{"formula": "monoclinic gallium oxide", "case": "N on the O site, threefold (two tetrahedral Ga neighbors) O site, charge +1, N relaxed off the site, no free-carrier scattering, 1e20 defects/cm³", "xc": "HSE06 (partly with r2SCAN force constants) + T-matrix and Boltzmann transport", "remark": "the same calculation in r2SCAN missed its lab check on dopants that give free carriers; the defect's scattering is probably a little low", "mean phonon-defect scattering rate (1.5 THz) [ns⁻¹]": 0.88, "mean phonon-defect scattering rate (2 THz) [ns⁻¹]": 4.9, "mean phonon-defect scattering rate (3 THz) [ns⁻¹]": 16, "mean phonon-defect scattering rate (4 THz) [ns⁻¹]": 64, "mean phonon-defect scattering rate (6 THz) [ns⁻¹]": 76}
{"formula": "dissociation of adsorbed CH3F into CH3* and F* on Al-terminated Al3Ti(110)", "xc": "rev-vdW-DF2", "C-F distance in the transition state (breaking bond) [Å]": 1.88, "magnitude of the transition state's imaginary frequency (rigid slab) [cm-1]": 488, "net Bader charge on the adsorbate in the transition state [e]": -0.47, "zero-point correction to the forward barrier [eV]": -0.10}
{"formula": "gaseous GeCl3(OPh)", "case": "name: trichloro(phenoxy)germane", "xc": "ωB97X-D3(BJ)", "Hirshfeld charge on the Ge atom [e]": 0.49, "least positive Hirshfeld charge on one Cl atom [e]": -0.11, "most positive Hirshfeld charge on one Cl atom [e]": -0.10, "Hirshfeld charge on the phenoxo ligand [e]": -0.16}
{"formula": "romarchite (tin monoxide)", "case": "Bi on the Sn site", "xc": "r2SCAN+rVV10 with HSE06 band edges + a hydrogenic model with r2SCAN's band mass", "remark": "an unsure finite-size correction; spin-orbit coupling matters here, and is left out; this method missed its lab check", "transition level above valence band (+1/0) [eV]": 0.26, "transition level below conduction band (+1/0) [eV]": 0.01}
{"formula": "electron-induced heterolytic cleavage BHBr → BBr⁺ + H⁻ in the gas phase", "xc": "CCSD(T)//ωB97X-D3(BJ)", "remark": "not checked against measurements", "thermochemical threshold energy at 0 K [eV]": 11.66}
{"formula": "clean (110) surface of molybdenum", "case": "C atom (bonded to 3 H and Si; one of 3 alike) of intact adsorbed SiMe3(OEt), coverage 0.89 per nm²", "xc": "PBEsol ΔSCF on r2SCAN+rVV10 geometries", "remark": "its lab check passed, but had no case like this; the hole is probably overscreened in this small cell; a charge-transfer final state, so the main line may lie higher", "core-level C 1s binding energy (from the Fermi level, calibrated to one measured line) [eV]": 285.33}
{"formula": "wurtzite GaN", "sg": "P63mc", "case": "Ba on Ga's site, in the growth that favours it most, with chemical potentials relative to the elements of -1.44 eV for Ba and -0.27 eV for Ga", "xc": "r2SCAN with HSE06 band edges", "remark": "not converged with the cell's size; not checked against measurements", "formation energy with Fermi level at valence band top (charge +1) [eV]": 5.17, "formation energy with Fermi level at valence band top (charge 0) [eV]": 5.84, "formation energy with Fermi level at valence band top (charge -1) [eV]": 7.04, "formation energy with Fermi level in mid gap [eV]": 5.43}
{"formula": "alpha-silicon nitride", "case": "Cd on the Si site, on the 6c site with 4 N neighbours at a mean 1.73 Å", "xc": "DD-RSH-CAM", "remark": "this charge state isn't settled", "distance from the Cd atom to its nearest neighbour, N (charge +4) [Å]": 2.22, "displacement of the Cd atom from the lattice site (charge +4) [Å]": 2.81, "distance from the Cd atom to its nearest neighbour, N (charge +3) [Å]": 2.27, "displacement of the Cd atom from the lattice site (charge +3) [Å]": 2.75, "distance from the Cd atom to its nearest neighbour, N (charge +2) [Å]": 2.21, "displacement of the Cd atom from the lattice site (charge +2) [Å]": 2.57}
{"formula": "bare copper(111)", "case": "reaction RuO4 → RuO3* + O* at a full inhibitor layer of 1,2,4-triazole (bound by triazole → C2H2N3* + ½ H2; 5.4 per nm²), 1.48 nm² cell, gas at 10 Pa", "xc": "transition-state theory on r2SCAN+rVV10", "remark": "not checked against measurements; from a constrained structure, not a true saddle; the inhibitors move aside, over an unknown barrier; the rate leaves out the wait in a deeper state, so may be far too fast; the top may be a constrained point on the way into the layer; with estimated vibrations", "log10 of the prefactor of the reaction from the adsorbed state in s⁻¹ (250 °C)": 12.1, "log10 of the rate constant of the reaction from the adsorbed state in s⁻¹ (250 °C)": 9.6}
{"formula": "zinc-blende GaAs", "sg": "F-43m", "case": "Na migration by the interstitial mechanism, path: the lowest for long-range travel, charge +1", "xc": "DFT (r2SCAN)", "remark": "this method missed its lab check", "migration barrier at a hydrostatic volume change of -1.5% [eV]": 1.050, "migration barrier at a hydrostatic volume change of +1.5% [eV]": 0.975, "migration barrier at -2% biaxial strain in the (001) plane in the most favourable orientation [eV]": 1.065, "migration barrier at +2% biaxial strain in the (001) plane in the most favourable orientation [eV]": 0.951, "migration barrier at -1% strain under uniaxial stress along [110] in the most favourable orientation [eV]": 0.996, "migration barrier at +1% strain under uniaxial stress along [110] in the most favourable orientation [eV]": 0.970}
{"formula": "amorphous InGaZnO4 of low density (5.53 g/cm³)", "case": "In atom (bonded to 5 O; 3.47 Å from the defect) at interstitial H (charge -1; as H on metal; nearest metals Ga at 1.6 Å, Zn at 2.0 Å, Ga at 2.6 Å, Zn at 3.1 Å and In at 3.2 Å)", "xc": "DFT (r2SCAN)", "remark": "such values missed their lab check, which had only other elements; a learned potential made the glass; usually not the lowest form at this charge", "quadrupole coupling C_Q of ¹¹⁵In [MHz]": -210, "field-gradient asymmetry η": 0.33}
{"formula": "a-SiO2 with a surface OH coverage of 4.1 per nm²", "case": "(ethylcyclopentadienyl)(pyrrolyl)ruthenium adsorbed on a full inhibitor layer of acetic acid (bound by AcOH + OH* → C2H3O2* + H2O; 3.4 per nm²), 1.45 nm² cell, gas at 10 Pa", "xc": "transition-state theory on ωB97M-V//r2SCAN+rVV10", "remark": "not checked against measurements; one patch of a glass that a learned potential made; the slab has a lower form; with estimated vibrations", "log10 of the equilibrium fractional coverage by the intact molecule, ignoring reactions (250 °C)": -6.6}
{"formula": "hexagonal zinc oxide", "sg": "P63mc", "case": "wurtzite structure, in tension along [10-10], other stresses relaxed", "xc": "DFT (r2SCAN)", "Young's modulus (at small strain) [GPa]": 121}
{"formula": "layer of adsorbed CH3C on the Si-terminated IrSi(011) slab (axes labelled so that b < a < c)", "case": "1.57 nm² cell", "xc": "rev-vdW-DF2", "remark": "not checked against measurements; the surface itself rearranges", "mean formation energy per adsorbate (3.8 per nm², against CH4(g) and H2(g)) [eV]": 2.13, "mean formation energy per adsorbate (5.1 per nm², against CH4(g) and H2(g)) [eV]": 2.12, "mean formation energy per adsorbate (6.4 per nm², against CH4(g) and H2(g)) [eV]": 2.13, "mean formation energy per adsorbate (7.6 per nm², against CH4(g) and H2(g)) [eV]": 2.36, "mean formation energy per adsorbate (8.9 per nm², against CH4(g) and H2(g)) [eV]": 2.51, "mean formation energy per adsorbate (9.5 per nm², against CH4(g) and H2(g)) [eV]": 2.68}
{"formula": "intermediate in the aqueous oxidation of the Ge-Si bond of GeH(OH)2-SiH3 (a cluster model of SiGe) by HO2⁻", "case": "3 further explicit waters, etchant at 1 mol/L, multistep oxidation; at this point: with the bond whole", "xc": "ωB97M-V/SMD//B3LYP-D4", "Ge-Si Wiberg bond order (bond to the leaving group)": 0.88, "intrinsic atomic orbital charge on the central Ge [e]": 0.91, "intrinsic atomic orbital charge on the leaving Si [e]": 0.57}
{"formula": "reaction acac* → CH3C(O)CHC(CH2)O* + H* on Ni/Si-terminated NiSi(010) (axes b < a < c)", "case": "acac: acetylacetonate", "xc": "optB88-vdW//rev-vdW-DF2", "remark": "not checked against measurements", "reaction energy (each species adsorbed separately) [eV]": 0.02}
{"formula": "ionizing electron–Rh(CO)(PH3) collision in the gas phase that yields the Rh(PH3) cation, a neutral CO fragment and 2 free electrons", "xc": "r2SCAN-D4//ωB97X-D3(BJ)", "remark": "not checked against measurements", "thermochemical threshold energy at 0 K [eV]": 8.91}
{"formula": "cubic niobium", "sg": "Im-3m", "case": "free-standing [100] NW (diameter 1.06 nm), 16 atoms per repeat, 300 K, current along the wire", "xc": "DFT (r2SCAN)", "remark": "not checked against measurements; magnetic here, unlike the bulk, perhaps spuriously; another spin state competes; the k-mesh may miscount a channel", "ballistic conductance [G₀]": 9.33, "ballistic conductance per cross-sectional area [×10¹⁵ S/m²]": 0.820, "ratio to the bulk's ballistic conductance per area": 0.430, "ratio to the bulk's conductivity (at the same constant relaxation time)": 0.366, "share of the ballistic conductance in the majority spin channel [%]": 58}
{"formula": "PtSi(011) surface step from Pt(CH3)2(CO)2* + H* to Pt(CH3)(CO)2* + CH4* (terminating layer Si, crystal axes b < a < c)", "xc": "optB88-vdW//rev-vdW-DF2", "remark": "the same calculation in rev-vdW-DF2 missed its lab check", "activation barrier from the separately adsorbed reactants [eV]": 1.22}
{"formula": "zincblende ZnO with 50% Cd cation substitution", "case": "stress-free, one quasi-random Zn24Cd24O48 cell", "xc": "DFT-LDA", "remark": "not checked against measurements", "energy relative to the wurtzite phase [meV per formula unit]": 14.0}
{"formula": "(2×1) reconstruction of clean Si(001)", "case": "band of the Si-C stretch of CH3 bonded to Si (mixed with the wag of SiH2 bonded to C and Ge; one mode per cell) at the reacting site after the step SiH3CH3(g) → SiH2CH3* + H* (at the two atoms of one dimer (bare Si and bare Ge)), 2.4 nm² cell", "xc": "r2SCAN+rVV10", "remark": "the product may have lower forms", "harmonic wavenumber [cm-1]": 709, "harmonic wavenumber with D in place of H [cm-1]": 631}
{"formula": "oxygen vacancy (V_O) close to the interface between amorphous Al2O3 and amorphous InGaZn4O7", "case": "2.2 Å into the amorphous InGaZn4O7 from interface 1, total charge +2, reaction: H in the O vacancy + H on a nearby anion → the vacancy + H2", "xc": "DFT (r2SCAN)", "remark": "one path at one site in one model; the reactants have a lower arrangement; only H's modes are counted; not checked against measurements", "zero-point correction to the forward barrier (with hydrogen) [eV]": -0.127, "zero-point correction to the forward barrier (with deuterium) [eV]": -0.090, "zero-point correction to the reverse barrier (with hydrogen) [eV]": -0.012, "zero-point correction to the reverse barrier (with deuterium) [eV]": -0.009, "zero-point correction to the reaction energy (with hydrogen) [eV]": -0.115, "zero-point correction to the reaction energy (with deuterium) [eV]": -0.081}
{"formula": "monoclinic (P21/c) ZrO2 with Dy on 12.5% of the cation sites and compensating vacancies on 3.12% of the O sites", "case": "stress-free, one quasi-random Zr28Dy4O62 cell", "xc": "hybrid DFT (HSE06)", "remark": "not checked against measurements", "mean optical permittivity": 4.38}
{"formula": "gas-phase reaction HfI4 + cyclo[CH2SiH2CH2SiH2] → Hf(CH2SiH2CH2SiH2I)I3", "case": "second reactant: a molecular model of a carbosilane ring of two Si; surface modeled: a low-k organosilicate", "xc": "transition-state theory with Eckart tunneling on ωB97M-V//ωB97X-D3(BJ)", "remark": "not checked against measurements; another of the model's groups binds in the highest saddle, which may lie too low", "log10 of the rate constant in cm³ molecule⁻¹ s⁻¹ (100 °C, high-pressure limit)": -28.4, "log10 of the rate constant in cm³ molecule⁻¹ s⁻¹ (200 °C, high-pressure limit)": -25.6, "log10 of the rate constant in cm³ molecule⁻¹ s⁻¹ (300 °C, high-pressure limit)": -23.7, "log10 of the rate constant in cm³ molecule⁻¹ s⁻¹ (400 °C, high-pressure limit)": -22.4}